[rev-vdW-DF2 on r2SCAN+rVV10 geometries] one In atom on free-standing monolayer 1H-WSe2 with two Se vacancies, one in each face and as close as they can be (remark: the same calculation in r2SCAN+rVV10 missed its lab check; the saddle is unconfirmed): transition-state energy for penetration relative to the free atom = 1.19 eV, energy of the penetration transition state referenced to the adatom on the pristine sheet = 1.90 eV
[transition-state theory on r2SCAN+rVV10] amorphous Al2O3 with 7.2 OH per nm², reaction O-H* + MoCl5 → O-MoCl4* + HCl at a full inhibitor layer of butylphosphonic acid (bound by BuPO3H2 + OH* → PC4H10O3* + H2O; 5.4 per nm²), less one molecule per cell,, 1.11 nm² cell, gas at 10 Pa (remark: not checked against measurements; from a constrained structure, not a true saddle; one patch of a glass that a learned potential made; the reference layer relaxed to a lower form; the slab has a lower form; the true top may be higher; with estimated vibrations): log10 of the prefactor of the reaction from the adsorbed state in s⁻¹ at 400 °C = 13.2, log10 of the first-order rate constant for reaction of the adsorbed species, in s⁻¹, at 400 °C = -7.1
[RPBE//rev-vdW-DF2] reaction TiHCpCl2* → TiCpCl2* + H* on Al-terminated Al3Ti(110) (remark: this method puts whole depositions too far uphill): reaction energy relative to isolated adsorbed species, without coadsorbate interactions = 0.08 eV
[rev-vdW-DF2] reaction Mo(N(CH3)2)2(NH3)* → Mo(HN(CH3)2)(N(CH3)2)(NH2)* on Mo/N-terminated β-Mo2N(001) (remark: this method missed its lab check; close to its periodic image, so may depend on the cell's size; further bonds break past the saddle): activation barrier relative to the adsorbed reactant = 1.27 eV